DFT results

CrF₃ (chromium trifluoride) (R3̄c, #167), Hᵢ× center, 32-atom simulation cell / DFT (PBEsol) / total magnetization of the cell: 25 μB / largest on-site spin moment: 3.006 μB
Al4PAsSb2 (P1), neutral Sb vacancy (site 2 of 2), 32-atom cell / DFT (PBEsol) (remark: doubtful) / total magnetization of the cell: 0.179 μB / largest on-site spin moment: 0.012 μB
tetragonal perovskite barium titanium oxide, V_Ba× center, 40-atom simulation cell / PW91 (remark: doubtful) / total magnetization of the cell: 0.133 μB / largest on-site spin moment: 0.012 μB
ZrO2 (Ccce), Nb substituting for Zr, under +1.5% of biaxial strain in the (110) plane, 1 in 8 / DFT (PBE) / total magnetization of the cell: 1 μB
ordered Mg₂Sn₀.₅Si₀.₅O₄ (F4̄3m, #216), P_O center (next to 1 Si), x_P = 12.5% / DFT-LDA (remark: doubtful) / total magnetization of the cell: 0.000 μB / largest on-site spin moment: 0.000 μB
ordered In₀.₂₅Ga₀.₇₅Se (P3m1, #156), V_In× center, 32-atom simulation cell / DFT-LDA (remark: doubtful: the moment doesn't fit the electron count, so bands are partly filled on this k-mesh) / total magnetization of the cell: 0.559 μB / largest on-site spin moment: 0.112 μB
ordered InP₀.₅As₀.₂₅Sb₀.₂₅ (Amm2, #38), In_Sb× center, 32-atom simulation cell / DFT (PBE) (remark: doubtful) / total magnetization of the cell: 0.296 μB / largest on-site spin moment: 0.024 μB
rutile cobalt difluoride, Fᵢ× center, 24-atom simulation cell / RPBE / total magnetization of the cell: 25 μB / largest on-site spin moment: 2.727 μB